Q: What does r2SCAN give for H4Pu2Se [No. 166]?
A: The net magnetization is 0.0 Bohr magnetons per atom.

Task: estimate the r2SCAN result for Mn2Ni3P [No. 166].
Answer: g(E_F) 0.60 per eV per atom

Q: What does r2SCAN give for BaHf2O7Sr2 [No. 139]?
A: The bulk modulus B is 145 GPa.

Q: What does r2SCAN give for Ni8PtZr3 [No. 160]?
A: The unscreened plasma frequency is 1.95 eV, the Fermi velocity v_F (rms) is 1.70 ×10⁵ m/s, the ρλ is 23.3 ×10⁻¹⁶ Ω m², the lowest plasma frequency ω_p is 1.95 eV, the maximum plasma energy ħω_p is 1.96 eV and the product of resistivity and electron mean free path along the most favourable axis is 22.8 ×10⁻¹⁶ Ω m².